Simulation summary

Task: estimate the SOGGA11 result for tetragonal silver gallium sulfide (+1% strain applied along the [100] axis).
Answer: elastic strain energy -10.68 meV per atom and σ (uniaxial, tension positive) -0.019 GPa

Task: estimate the r2SCAN result for La2AgAuO4 (space group P-1) (+2% uniaxial strain along [010]).
Answer: elastic strain energy 1.703 meV per atom and σ (uniaxial, tension positive) 1.599 GPa

Q: What does PET-OMAD-S (machine-learned potential) give for Ta3NbO6 (space group P-1) (-1.2% uniaxial strain along [100])?
A: The elastic strain energy is 1.585 meV per atom and the σ (uniaxial, tension positive) is -3.038 GPa.

Task: estimate the MACE-MPA-0 (machine-learned potential) result for TiCoSi (space group P-62m) (-4.5% biaxial strain in the (10-10) plane).
Answer: elastic strain energy 54.43 meV per atom and half-trace of the in-plane stress tensor (compression negative) -15.91 GPa

Q: What does r2SCAN give for ZrGeO4 (space group P4/nbm) (+2% biaxial strain in the (001) plane)?
A: The elastic strain energy is 11.16 meV per atom and the half-trace of the in-plane stress tensor (compression negative) is 8.393 GPa.

Task: estimate the rev-vdW-DF2 result for ZrP2O6H2 (space group P-3m1) (+1.6% biaxial strain in the (0001) plane, other dimensions held).
Answer: elastic strain energy 3.968 meV per atom and half-trace of the in-plane stress tensor (compression negative) 3.539 GPa

Task: estimate the PET-OMat-S (machine-learned potential) result for tetragonal LiZnCdGaSe4 (space group I-4, #82) (biaxially strained by +2.25% in the (110) plane).
Answer: elastic strain energy 6.012 meV per atom and half-trace of the in-plane stress tensor (compression negative) 1.671 GPa

Q: What does HSE06 give for tetragonal TiAu4 (space group I4/m, #87) (biaxially strained by +1% in the (001) plane)?
A: The elastic strain energy is 0.857 meV per atom and the half-trace of the in-plane stress tensor (compression negative) is 0.870 GPa.

Task: estimate the r2SCAN result for tetragonal Sr4ZnCdSi4O2S12 (space group P-4, #81) (uniaxial [100] strain of +3%, laterally clamped).
Answer: elastic strain energy 5.213 meV per atom and σ (uniaxial, tension positive) 2.380 GPa

Task: estimate the PET-OMat-S (machine-learned potential) result for trigonal ZrTiVN3 (space group P3m1, #156) (-4.5% equibiaxial strain in (11-20), other strain components zero).
Answer: elastic strain energy 85.24 meV per atom and half-trace of the in-plane stress tensor (compression negative) -33.56 GPa

Q: What does MEAM (force field) give for VPd3 (space group Fmmm) (+1% biaxial strain in the (001) plane)?
A: The elastic strain energy is 1.051 meV per atom and the half-trace of the in-plane stress tensor (compression negative) is 1.186 GPa.

Q: What does optB86b-vdW give for hexagonal Au2InGa2 (space group P63/mmc, #194) (+3% strain applied along the [0001] axis) (remark: doubtful)?
A: The elastic strain energy is 6.015 meV per atom.